Simulation summary

monoclinic Ag1 Al1 O8 S2 (space group C2/m) | HSE06+BSE | lowest direct exciton binding energy 2.717 eV | 589 nm refractive index with excitonic contributions included 1.623
zircon (ZrSiO₄) | HSE06+BSE | lowest direct exciton binding energy 0.915 eV | first bright exciton energy E_X 5.876 eV | 589 nm refractive index with excitonic contributions included 2.034; vs experiment: refractive index = 1.96 (zircon, at 589 nm, average over directions)
ScInCr2O8 (space group P-3m1) | HSE06+BSE | lowest direct exciton binding energy 1.174 eV | first bright exciton energy E_X 2.285 eV
Sr2MoWO8 (space group I-4m2) | HSE06+BSE | lowest direct exciton binding energy 2.337 eV | first bright exciton energy E_X 3.742 eV | 589 nm refractive index with excitonic contributions included 1.841
monoclinic aluminum tantalum niobium oxide Al₂TaNbO₈ (space group P2) | HSE06+BSE | lowest direct exciton binding energy 1.050 eV | first bright exciton energy E_X 4.333 eV | lowest photon energy hν with α ≥ 10 μm⁻¹ 4.219 eV | optical reflectance for 589 nm light 13.85 % | index of refraction at 589 nm 2.185
Na2BeGeCl6 (space group R3) | G0W0+BSE | lowest direct exciton binding energy 1.287 eV | first bright exciton energy E_X 5.051 eV | 589 nm refractive index with excitonic contributions included 1.825
β-silicon nitride (space group P6₃/m) | HSE06+BSE | lowest direct exciton binding energy 0.561 eV | 589 nm refractive index with excitonic contributions included 2.043; vs experiment: refractive index = 2.05 (β, at 589 nm, least principal value); Si3N4 (γ (spinel type), Fd-3m): exciton binding energy = 0.6 eV
antifluorite potassium oxide (space group Fm3̄m) | HSE06+BSE | lowest direct exciton binding energy 0.684 eV